CdZn7S7Se in P3m1 by HSE06 → calculated band gap 1.84 eV
alpha-quartz GeO<sub>2</sub> in P3<sub>1</sub>21, uniaxial strain ε = -3% along [0001] by DD-r²SCANH → calculated band gap 7.44 eV [measured: unstrained GeO2 (hexagonal, quartz type, P3121): band gap 6.6 eV]
HfTi2Cr2N5 in R-3m by PBEsol (remark: not the ground state) → calculated band gap 0.00 eV
C<sub>7</sub>H<sub>8</sub>N<sub>4</sub>S in P2<sub>1</sub>, -3% isotropic strain within the (001) plane by r²SCAN+D4 → calculated band gap 2.85 eV
C<sub>4</sub>H<sub>12</sub>F<sub>2</sub>CuN<sub>20</sub> in P4nc by HSE06+D3(BJ) → calculated band gap 4.08 eV
Ga<sub>5</sub>N<sub>4</sub>Sb in R3m, +1% isotropic strain within the (0001) plane by vdW-DF-cx → calculated band gap 0.00 eV
monoclinic W<sub>18</sub>O<sub>49</sub>, biaxially strained by +1.5% in the (001) plane, cell otherwise fixed by optB86b-vdW → calculated band gap 0.00 eV
Na2MnF6 in P-31m, spins alternating (10-10) planes by HSE06 → calculated band gap 5.45 eV
LaCuF<sub>6</sub> in R-3m by HSE06 → calculated band gap 3.23 eV
GaAlSb<sub>2</sub> in P3m1 by HSE06 → calculated band gap 0.89 eV
CoC<sub>4</sub>N<sub>2</sub>H<sub>4</sub>Br<sub>2</sub> in Cmmm by PBEsol+SOC → calculated band gap 0.00 eV
Ca2Al2Te5 in P-3m1, +1.6% biaxial strain in the (0001) plane by HSE06+D3 → calculated band gap 0.95 eV
Mg2Al2S2Se3 in P-3m1 by HSE06+D3(BJ) → calculated band gap 2.44 eV
VOF<sub>2</sub> in C2/c by PBEsol → calculated band gap 0.00 eV
C6H4BrAsO2 in P1, at 2 GPa by DD-r²SCANH → calculated band gap 3.89 eV
Zn<sub>3</sub>GeO in Pm-3m by HSE06 → calculated band gap 0.00 eV
Se in Cmme, external pressure of 3 GPa by r²SCAN+D3(BJ) → calculated band gap 0.37 eV [measured: Se (gray, helical chains, P3121) at ambient pressure: band gap 1.84 eV]
Ca2HfNb3Ir4 in C222 by HSEsol → calculated band gap 0.00 eV
C<sub>10</sub>H<sub>12</sub>O<sub>8</sub> in P-1 by HSE06+D3(BJ) (remark: doubtful: the cell isn't fully relaxed) → calculated band gap 4.65 eV
Cu<sub>6</sub>MgGe in P4/mmm by HSE06 (remark: doubtful: it relaxed to a cell whose proportions differ from the given one's by over 8%) → calculated band gap 0.00 eV
LuTi3C3 in Cc by HSE06 → calculated band gap 0.00 eV
AgCo<sub>7</sub> in P-6m2 by PBEsol → calculated band gap 0.00 eV
NiAs-type TiTe in P63/mmc by r²SCAN+SOC → calculated band gap 0.00 eV
CsCrSb2S7 in C2 by HISS → calculated band gap 3.01 eV
EuAuBi in P63/mmc by HSE06 → calculated band gap 0.00 eV
ZrMo<sub>2</sub>Se<sub>4</sub>Te<sub>2</sub> in P3m1 by rev-vdW-DF2 → calculated band gap 0.00 eV
ZnTa<sub>2</sub>O<sub>6</sub> in C2, +2.4% isotropic strain within the (001) plane by MN12-SX → calculated band gap 5.41 eV [measured: unstrained ZnTa2O6 (Pbcn): band gap 4.36 eV]
CdHg<sub>3</sub>S<sub>4</sub> in R3m, uniaxial strain ε = +1.2% along [11-20] by HSE06 → calculated band gap 0.67 eV
CsNaBr<sub>2</sub> in P4/nmm, +0.75% isotropic strain within the (001) plane by TASK → calculated band gap 7.26 eV
Cd2LuSbO6 in C2/m by HSE06 → calculated band gap 3.18 eV
MgSiO<sub>3</sub> post-perovskite, -2% isotropic strain within the (001) plane by PBEsol+D3 → calculated band gap 5.39 eV [measured: unstrained MgSiO3 (enstatite, Pbca): band gap 8.8 eV (300 K, normal-incidence specular reflectance)]
Ir<sub>4</sub>Mn in C2/m, external pressure of 4 GPa by r2SCAN → calculated band gap 0.00 eV